Calculated properties

Formula  Symmetry  Functional  Remark  Result
Pb2C  I-4m2, No. 119  r2SCAN  without LO-TO splitting  highest-frequency Γ mode without LO–TO splitting 527 cm^-1
Hf2BSe MAX phase  -  r2SCAN  -  enthalpy of formation -1.19 eV per atom
Al3PAs2  Imm2, No. 44  LDA  -  enthalpy of formation -0.51 eV per atom
MgCa2O3  P-3m1, No. 164  r2SCAN+D4  -  wavenumber of the lowest-lying optical phonon at the Brillouin zone centre (negative if imaginary) 168.2 cm^-1; ⟨ε∞⟩ 3.454; long-wavelength refractive index n∞ averaged over polarisation directions 1.858; extraordinary minus ordinary refractive index -0.001
Ba2AuAs  Fm-3m  WC  -  theoretical bandgap 0.50 eV
Rb2SeCl4I2  I4/m  LDA  -  effective mass of electrons 0.41 m0
AlZnTa2  Amm2, No. 38  PBEsol  -  electronic DOS in a window of about ±0.2 eV centered on the Fermi energy 0.469 states/eV per atom; average vF 3.884 10⁵ m/s; G_VRH 68.15 GPa; Young's modulus (Voigt–Reuss–Hill average) 180.5 GPa; Poisson's ratio (Voigt–Reuss–Hill average) 0.324; longitudinal wave velocity of the polycrystalline aggregate 4.714 km/s
CuAgPS4  I-4, No. 82  HSE06  -  elastic modulus C33 46.90 GPa; elastic modulus C44 9.46 GPa; Poisson's ratio (Voigt–Reuss–Hill average) 0.380; longitudinal wave velocity of the polycrystalline aggregate 3.922 km/s; S-wave velocity of the polycrystalline material 1.723 km/s; Debye temperature from elastic constants 206.5 K